Calculated properties

Interstitial H next to interstitial H in ZrSiO4 (space group I41/amd) (charge -1, spin 1/2, about C1 symmetry) was studied in hybrid DFT (HSE06) (remark: this charge is never the stable one), where its total hydrogen spin population equals 0.10 electrons, its total oxygen spin population equals 0.17 electrons, its total silicon spin population equals 0.02 electrons and its total zirconium spin population equals 0.71 electrons. The complex formed by an interstitial Na atom and Ga at the Si position in alpha-quartz SiO2 (space group P3_221, trigonal) (charge +1, spin 1/2, about C1 symmetry, nucleus: Na with 6 O at 2.18 to 2.58 Å, part of the defect, 3.47 Å from the atom with the most spin) was studied in hybrid DFT (HSE06) (remark: HSE06, which gave the structure, may spread the hole too far), where its e²qQ/h for ²³Na equals -5.52 MHz, its electric field gradient asymmetry parameter equals 0.55 and its net spin within the atom's Voronoi cell equals 0.000 electrons. The complex formed by an Al vacancy and Ga at the Al position in w-AlN (net spin 2 μB at charge +1 and 3 μB at charge 0) was studied in DD-r2SCAN (remark: may be a broken-symmetry spin state; such values missed their lab check), where its emission linewidth at 0 K for hole capture by the 0 charge state equals 0.53 eV. Within DFT (r2SCAN), an In atom (bonded to 6 O at 2.14 to 2.43 Å) in amorphous In-Ga-Zn oxide (In:Ga:Zn = 2:3:1) (defect-free, quenched sample 5) (remark: such values missed their lab check, which had only other elements; a learned potential made the glass) is found to have a C_Q (e²qQ/h) of ¹¹⁵In of 214 MHz and a quadrupolar asymmetry parameter ηQ of 0.22. The etch step (*N)2(*NH)SiF + HF(g) → (*N)(*NH)SiF2 + *NH (HF breaking the Si-N back bond (to *N), with a neighbouring group of the surface as the proton's relay) on amorphous Si3N4 surface terminated with 4.3 NH2 and 4.3 NH per nm² (at the Si that starts bonded to F at 1.61, N at 1.70, N at 1.78 and N at 1.82 Å, whose 1.82 Å bond breaks, 1.16 nm² cell) was studied in r2SCAN+rVV10 (remark: this method missed its lab check on barriers; its edge-sharing tetrahedra may be unusually reactive; one patch of a glass that a learned potential made; one site of one small amorphous model; the surface is metastable, as it has a lower form), where its activation energy relative to an intermediate equals 1.06 eV, its relative TS energy (separated reactants = 0) equals 0.25 eV and its reverse barrier equals 2.45 eV. an isolated Al adatom on Al(111) with in-surface Ti at a concentration of 1/4 ML was studied in DFT (PBEsol) (remark: not checked against measurements; the added element's arrangement is assumed), where its adatom migration barrier for hopping in the most favourable direction equals 0.040 eV. Within DFT (r2SCAN), an In atom (bonded to 5 O; 2.74 Å from the defect) at interstitial H (charge -1; as a hydroxyl; nearest metals In at 2.6 Å, In at 2.7 Å, In at 2.9 Å, In at 3.2 Å and In at 3.2 Å) in glassy In2O3 (remark: not checked against measurements; a learned potential made the glass; metals trap two of the electrons, and in HSE06 such forms are almost never as stable as charge +1; includes a lasting rearrangement of the glass; without the cell's charged background, about 0.2 eV higher per unit of positive charge; with the core hole its sign may differ) is found to have an initial-state In 1s core-level binding energy shift relative to the In average in the defect-free film of 0.05 eV and a ΔEB(In 1s, initial state) with respect to the same site in the defect-free cell of -0.29 eV. Within r2SCAN-D4/SMD//B3LYP-D4, the aqueous cleavage of the Ge-O bond of Ge(OH)3-OSiH3 (a cluster model of SiGe's oxide) by F⁻ (no further explicit waters, etchant at 1 mol/L, associative path) (remark: this method missed its lab check; the change with temperature is unreliable; with so few waters the barrier may be far off) is found to have a log10 of the per-bond transition state theory rate in s⁻¹ at 80 °C in 1 M etchant of 2.8. Within RPBE//rev-vdW-DF2, the reaction Rh(acac)(cod)* → Rh(cyclo[CH2CH2CHCHCH2CHCHCH])(acac)* + H* on Rh(211) precovered with 7.9 O per nm² (1.78 nm² cell, acac: acetylacetonate, cod: 1,5-cyclooctadiene) (remark: the barrier may be too high, as the path starts above the reactants' lowest state; the surface itself rearranges; the clean surface was searched harder than the layer; it binds differently on the clean surface) is found to have a ΔΔE_TS (covered − clean, each vs. gas phase) of 1.50 eV. Within ωB97M-V//ωB97X-D3(BJ), the gas-phase dissociative electron attachment e⁻ + MnCp(CO)(SMe2) → Mn(CO)(SMe2) + Cp⁻ (remark: not checked against measurements; spin-contaminated) is found to have an Eth (thermochemical, 0 K) of 2.00 eV. Within RPBE//rev-vdW-DF2, CH3CH2OH(ads) → CH3CHOH(ads) + H(ads) on Ru(0001) at a C2H5 precoverage of 4.9 nm⁻² (1.02 nm² cell) (remark: not checked against measurements; the layer has a lower arrangement that the search missed; the search may have missed a lower arrangement of the layer) is found to have an energy change of the surface reaction, each species adsorbed on its own of 0.86 eV. Within PW6B95-D3(BJ)//ωB97X-D3(BJ), the gas-phase reaction ZrCl2I2 + HI → ZrClI3 + HCl (remark: the same calculation in ωB97M-V missed its lab check on transition metals' reaction enthalpies) is found to have a ΔH of reaction at 298 K of 9.9 kJ/mol. N on O's site next to N on O's site in InGaZnO4 (space group P2/m) (Ga and Zn ordered in rows, charge -1, spin 1/2, on the O site with 2 Ga and 2 Zn at a mean 2.03 Å and the O site with 2 Ga and 2 Zn at a mean 2.03 Å, about C1 symmetry, nucleus: Zn with 1 N at 1.98 Å and 3 O at 1.98 to 2.01 Å, 1.98 Å from the atom with the most spin) was studied in PBEsol on HSE06 geometries, where its zinc-67 nuclear quadrupole coupling constant (NQCC) equals -12.9 MHz and its net spin within the atom's Voronoi cell equals 0.012 electrons. H_i in a-In-Sn-O (In:Sn = 5:1) (155-atom sample no. 2, Fermi level at the conduction band minimum, against ½H2) was studied in HISS (remark: a learned potential made the glass; not checked against measurements), where its formation energy of the energetically most favourable site, charge +1 equals -1.52 eV and its formation energy at the most stable site in charge state -1 (hydride only at charge -1) equals 0.30 eV. Within ωB97M(2) with measured sublimation enthalpies, the reaction MoCp(CO)2(NO)(g) + 4 O2(g) → Mo(s) + 4 CO2(g) + 3 CO(g) + 5/2 H2(g) + 1/2 N2(g) (remark: the same calculation in ωB97M-V missed its lab check) is found to have a ΔH(298 K) of reaction of -16.84 eV. the aqueous cleavage of the Si-O bond of SiF3-OZr(OH)3 (a cluster model of a silicate of Zr) by H3PO4 (3 further explicit waters, etchant at 1 mol/L, associative path) was studied in ωB97M-V/SMD//B3LYP-D4 (remark: this method missed its lab check; rough, as its top isn't a saddle; the metal has fewer neighbors than in many solids, so may react far more easily than its film; the metal may hold too few waters; forms with a further bridge, which can be much lower, were left out), where its gas-phase electronic term ΔE‡_gas of the Gibbs energy of activation at 25 °C equals -56.1 kJ/mol, its implicit solvation contribution to the free energy barrier at 25 °C equals 115.5 kJ/mol, its ZPE contribution to ΔG‡ at 25 °C equals -2.9 kJ/mol, its thermal correction to ΔH‡ at 25 °C (ZPE not included) equals 1.5 kJ/mol and its ΔG‡ − ΔH‡ at 25 °C (entropic term, −TΔS‡) equals -2.2 kJ/mol. Ge on Cd's site in zinc-blende CdTe (space group F-43m) (in its lowest form at each charge) was studied in hybrid DFT (HSE06) (remark: not checked against measurements), where its principal value of the isotropic elastic dipole tensor, P, for q = +1 and EF = E_VBM (positive = expansive) equals 0.8 eV. NH2O⁻-mediated Ge–Si bond scission in the SiGe model cluster GeH2(OH)-SiH3 in water (3 further explicit waters, etchant at 1 mol/L, associative path) was studied in PBE0-D3(BJ)/SMD//B3LYP-D4 (remark: this method missed its lab check; the change with temperature is unreliable; ωB97M-V's barriers for Ge and SiGe are far above those from measured etch rates), where its log10 of the per-bond transition state theory rate in s⁻¹ at 80 °C in 1 M etchant equals -1.2. Within r2SCAN+rVV10//rev-vdW-DF2, the reaction CH2NH2* → CH2NH* + H* on Al-terminated Ni2Al3(10-11) (remark: not checked against measurements) is found to have an energy change of the surface reaction, each species adsorbed on its own of -0.30 eV. Interstitial Ta in monoclinic HfO2 (space group P21/c) (in its lowest form at each charge) was studied in DD-r2SCAN (remark: not checked against measurements), where its defect relaxation volume for q = 0 equals 14.3 Å³. Within transition-state theory with Eckart tunneling on r2SCAN-D4//ωB97X-D3(BJ), the gas-phase oxidative-addition pathway from Mo(C6H6)(CO)2 + CH3OH to MoH(C6H6)(CH3O)(CO)2 (remark: the same calculation in ωB97M-V missed its lab check on rates; may be far slower at low pressure) is found to have a log₁₀[k∞(100 °C)/(cm³ molec⁻¹ s⁻¹)] of -14.2, a log₁₀[k∞(200 °C)/(cm³ molec⁻¹ s⁻¹)] of -14.2, a log₁₀[k∞(300 °C)/(cm³ molec⁻¹ s⁻¹)] of -14.2 and a log₁₀[k∞(400 °C)/(cm³ molec⁻¹ s⁻¹)] of -14.1. CH3CCH on Ir(100) was studied in r2SCAN+rVV10//rev-vdW-DF2 (remark: the same calculation in rev-vdW-DF2 missed its lab check), where its adsorption energy E_ads (negative = bound) equals -4.03 eV and its formation energy (reference species: CH4(g), H2(g)) equals 1.28 eV. Within r2SCAN+rVV10, the reaction Ga-O + HCl → Ga-Cl + H-O of one molecule with one Ga-O bond in Ga2O3 with an amorphous structure (at one 1.79 Å bond picked for a low transition state and for a low product, with the attacked Ga bonded to 4 O, and the leaving O to 2 Ga at an angle of 103° to the bond) (remark: this method missed its lab check on reaction energies; a learned potential made the glass; other bonds change too; the search is unsure in glasses with a metal; the molecule falls apart with no barrier; the attacked bond doesn't fully break) is found to have an overall reaction energy from the free gas molecule and guest-free glass to the product (negative if downhill) of -1.69 eV. Within G0W0@ωB97X-D3(BJ)//ωB97X-D3(BJ), gaseous SnCl3(NSi2H6) (name: trichloro(disilylamido)tin) (remark: not checked against measurements) is found to have an ionization energy of occupied level 14, counted from the highest, degenerate levels grouped of 25.6 eV and an ionization energy of occupied level 15, counted from the highest, degenerate levels grouped of 26.4 eV. Within r2SCAN+rVV10, GaN(0001) with NH2 on three of every four top Ga atoms and NH3 on the fourth, with adsorbed NO (coverage 0.95 per nm², intact) (remark: not checked against measurements; the slab has an unscreened polarization field) is found to have an adsorption energy (negative if bound) of -0.22 eV. Within RPBE//r2SCAN+rVV10, the SrO-terminated, hydroxylated and reconstructed tetragonal SrTiO3(001) surface with two-Sr-bridging OH and lattice OH, after exchanging 0.8 OH per nm² for Cl (1.21 nm² cell) is found to have a vacuum level shift relative to the unmodified surface, referenced to the electrostatic potential deep in the slab of 0.71 eV. Within HISS, an O vacancy with 2 N in place of 2 O beside it near the interface of amorphous SiO2 on amorphous InGaZnO4 (3.3 Å into the amorphous InGaZnO4 from interface 1) (remark: one site in one model; the glass itself may hold the carrier; includes a wider rearrangement of the stack; an unsure charge correction; the same calculation in HSE06 missed its lab check) is found to have a (+5/0) charge transition level above the VBM of amorphous InGaZnO4 of 2.72 eV. Within DFT (LDA), the perovskite compound KTaO3 ((110) film at 0% biaxial strain, space group Pm-3m) (remark: not checked against measurements) is found to have a strain energy with respect to the stress-free structure of 0.0 meV per formula unit and a mean in-plane stress σ∥ (tension positive) of 0.0 GPa. An O atom (neighbours Zn at 2.05 Å (which has 5 O), In at 2.13 Å (6 O), In at 2.15 Å (6 O), In at 2.17 Å (6 O)) in non-crystalline In-Zn oxide of metal composition In:Zn = 2:1 (defect-free, quenched sample 3) was studied in HSE06 ΔSCF on r2SCAN geometries (remark: not checked against measurements; a learned potential made the glass), where its O 1s core-level shift (CLS) from the mean O binding energy in the pristine film equals -0.04 eV. An In atom (neighbours O at 2.03, 2.06, 2.10 and 2.13 Å; nearest metal Zn at 2.96 Å; 4.64 Å from the defect) at an O vacancy holding one H (charge 0; as H on metal; the missing O was bonded to 1 Ga and 3 Zn; nearest metals Zn at 1.6 Å, Ga at 1.8 Å, Zn at 2.2 Å, Zn at 2.7 Å and Zn at 3.5 Å) in a-InGaZnO (In:Ga:Zn = 1:3:6) was studied in HSE06 on r2SCAN geometries (remark: not checked against measurements; a learned potential made the glass; this method's Ga and In couplings were 30 to 70% too small in two measured radicals; the isotropic part lacks core polarization; this form is never the stable one in HSE06), where its isotropic hyperfine interaction with the indium-115 nucleus equals 178 MHz, its principal value of A(¹¹⁵In) with the smallest magnitude equals 174 MHz, its intermediate-magnitude principal value of the ¹¹⁵In hyperfine tensor equals 175 MHz and its largest-magnitude principal value of the ¹¹⁵In hyperfine tensor equals 185 MHz. F-43m AlSb containing 5.4×10²⁰ cm⁻³ of C_Al defects (3.12% of Al sites) (periodic array of neutral dopants, at the undoped r2SCAN+rVV10 lattice, no spin-orbit coupling) was studied in TASK on r2SCAN geometries (remark: not checked against measurements), where its calculated bandgap shift upon doping, measured between the host-like band edges equals -0.076 eV. The complex formed by Zr at the Y position and Zr at the Y position in cubic Y2O3 (charge -1, spin 1/2, on the Y site with 6 O at a mean 2.28 Å and the Y site with 6 O at a mean 2.28 Å, about C1 symmetry, nucleus: Zr with 6 O at 2.10 to 2.81 Å, part of the defect, 3.49 Å from the atom with the most spin) was studied in DD-PBE0 on HSE06 geometries (remark: hardly checked against measurements for such a metal; much of the isotropic part may be the PAW potential's error; the isotropic part is numerically unsure by about 3 MHz; the orbital term is left out, and may be large; the isotropic part lacks core polarization), where its a_iso(⁹¹Zr) equals -2.65 MHz.